Simulation summary

Compound & Case & Theory & Remark & Result \\
\hline
Ti-decorated (0001) Σ7 twist GB in HCP Ru & substituting for Ru, 0.75 solute atoms per nm² & LAK + Landauer transport & the same calculation in r2SCAN missed its lab check on pure metals' clean boundaries; may not be converged & RA_doped − RA_clean 0.018 fΩ m²; specific resistance 0.651 fΩ m²; electron reflection coefficient R (mean) 52.4 %; Landauer conductance per unit cross-sectional area 0.8053 ×10¹⁵ S/m² \\
Al-substituted Σ5 (210)[001] STGB (Ni site) of CsCl-type NiAl & 1.36 solute atoms per nm² & LAK + Landauer transport & the same calculation in r2SCAN missed its lab check on pure metals' clean boundaries; may not be converged & RA_doped − RA_clean 0.075 fΩ m²; specific resistance 0.926 fΩ m²; electron reflection coefficient R (mean) 48.4 %; Landauer conductance per unit cross-sectional area 0.5230 ×10¹⁵ S/m² \\
O_i at the Σ9(221)[1-10] STGB in RuAl (CsCl type) & 3.75 solute atoms per nm² & r²SCAN + Landauer transport & this method missed its lab check on pure metals' clean boundaries; may not be converged & RA_doped − RA_clean 0.368 fΩ m²; specific resistance 1.22 fΩ m²; electron reflection coefficient R (mean) 62.7 %; Landauer conductance per unit cross-sectional area 0.5145 ×10¹⁵ S/m² \\
C at an interstitial position in the asymmetric Σ33 interface between (-2 -13 5)- and (-3 -3 2)-faced bcc Mo grains, 33.6° misorientation & site ranked 64 of 76 from the most stable by a learned potential, 0.72 solute atoms per nm² & PBEsol + Landauer transport & the same calculation in r2SCAN missed its lab check on pure metals' clean boundaries & RA_doped − RA_clean 0.072 fΩ m²; specific resistance 0.885 fΩ m²; mean electron reflection probability for incidence from the (-2 -13 5) grain 53.0 %; mean electron reflection probability for incidence from the (-3 -3 2) grain 52.2 %; Landauer conductance per unit cross-sectional area 0.5947 ×10¹⁵ S/m² \\
Si at the Σ5 (310)[001] symmetric tilt grain boundary of Cu (fcc) & substituting for Cu, 2.47 solute atoms per nm² & r²SCAN + Landauer transport & this method missed its lab check on pure metals' clean boundaries; may not be converged & RA_doped − RA_clean 0.113 fΩ m²; specific resistance 0.266 fΩ m²; electron reflection coefficient R (mean) 23.3 %; Landauer conductance per unit cross-sectional area 0.8776 ×10¹⁵ S/m² \\
H at the Σ11 (113) symmetric tilt boundary about [1-10] in fcc Rh & interstitial, 2.78 solute atoms per nm² & LAK + Landauer transport & the same calculation in r2SCAN missed its lab check on pure metals' clean boundaries & RA_doped − RA_clean 0.009 fΩ m²; specific resistance 0.196 fΩ m²; electron reflection coefficient R (mean) 31.8 %; Landauer conductance per unit cross-sectional area 1.626 ×10¹⁵ S/m² \\